Q: What does rev-vdW-DF2 give for rock-salt BaO [Fm-3m] (+1.6% axial strain in the [001] direction)?
A: The elastic strain energy is 1.955 meV per atom and the σ (uniaxial, tension positive) is 1.730 GPa.

Task: estimate the LDA result for beta-As2Te3 [R-3m] ((0001)-plane biaxial strain: +0.8%).
Answer: elastic strain energy 0.903 meV per atom and mean in-plane normal stress in the tension-positive convention 0.694 GPa

Task: estimate the N12 result for Cu4K4SeS3 [Imm2] ((010)-plane biaxial strain: +1.2%).
Answer: elastic strain energy 2.269 meV per atom and mean in-plane normal stress in the tension-positive convention 1.603 GPa

Q: What does r2SCAN give for Mg2Zn2SeTe3 [R3m] (-2% axial strain in the [11-20] direction)?
A: The elastic strain energy is 2.106 meV per atom and the σ (uniaxial, tension positive) is -1.163 GPa.

Q: What does rev-vdW-DF2 give for In5PAs4 [I-4m2] (+2.4% biaxial strain in the (001) plane)?
A: The elastic strain energy is 6.499 meV per atom and the mean in-plane normal stress in the tension-positive convention is 1.534 GPa.

Q: What does r2SCAN give for rock-salt InN (+3% axial strain in the [110] direction)?
A: The elastic strain energy is 9.371 meV per atom and the σ (uniaxial, tension positive) is 7.717 GPa.

Q: What does MACE-MPA-0 (machine-learned potential) give for magnesium cadmium zinc oxide (MgCdZn2O4) [I-4m2] ((001)-plane biaxial strain: +3%)?
A: The elastic strain energy is 9.854 meV per atom and the mean in-plane normal stress in the tension-positive convention is 4.523 GPa.

Q: What does HSEsol give for the Pt-Cu-Ni compound Pt2Cu5Ni [I4/mmm] ((100)-plane biaxial strain: -1%)?
A: The elastic strain energy is 2.209 meV per atom and the mean in-plane normal stress in the tension-positive convention is -3.112 GPa.

Task: estimate the PET-OMat-S (machine-learned potential) result for BeCN2 [I-4m2] (-2% uniaxial strain along [001]).
Answer: elastic strain energy 4.730 meV per atom and σ (uniaxial, tension positive) -7.519 GPa

Q: What does PBEsol give for Lu2C3N6 [R-3c] (+1.6% axial strain in the [1-100] direction)?
A: The elastic strain energy is 0.551 meV per atom and the σ (uniaxial, tension positive) is 0.743 GPa.

Task: estimate the PET-OMAD-S (machine-learned potential) result for InAl3N4 [Pm] (-1% biaxial strain in the (010) plane).
Answer: elastic strain energy 2.653 meV per atom and mean in-plane normal stress in the tension-positive convention -3.563 GPa

Q: What does r2SCAN+D3(BJ) give for ZnSiN2 [R3m] ((10-10)-plane biaxial strain: -0.5%)?
A: The elastic strain energy is 0.671 meV per atom and the mean in-plane normal stress in the tension-positive convention is -1.957 GPa.

Task: estimate the r2SCAN result for monoclinic WO3 [P2_1/c] (-3% strain along the [100] axis, no transverse cell relaxation).
Answer: elastic strain energy 1.583 meV per atom and σ (uniaxial, tension positive) -2.675 GPa

Task: estimate the r2SCAN result for MgCdSe2 [P-4m2] (+0.75% biaxial strain in the (100) plane).
Answer: elastic strain energy 0.765 meV per atom and mean in-plane normal stress in the tension-positive convention 0.593 GPa

Task: estimate the rev-vdW-DF2 result for h-BN [P63/mmc] (+2.4% biaxial strain in the (0001) plane).
Answer: elastic strain energy 32.25 meV per atom and mean in-plane normal stress in the tension-positive convention 23.00 GPa

Task: estimate the HSE06 result for Ga2In3P2Sb3 [R3m] (-1% axial strain in the [0001] direction).
Answer: elastic strain energy 0.905 meV per atom and σ (uniaxial, tension positive) -1.002 GPa